* Tm5Pd2In4 (Pbam, #55): r²SCAN ρλ figure of merit along the worst transport axis 46.4 ×10⁻¹⁶ Ω m²
* SrAuScSe3 (P21/m): r²SCAN DOS at E_F with SOC 0.006 per eV per atom
* YCu2Au4Al (R-3m): r²SCAN avg. Bader charge (Y) 1.88 e, avg. Bader charge (Cu) 0.23 e, avg. Bader charge (Au) -1.07 e, avg. Bader charge (Al) 1.95 e
* MnRhIrGa (F-43m): r²SCAN Drude plasma frequency 4.26 eV, Fermi velocity v_F (rms) 4.62 ×10⁵ m/s, resistivity–mean free path product (ρλ) 13.1 ×10⁻¹⁶ Ω m²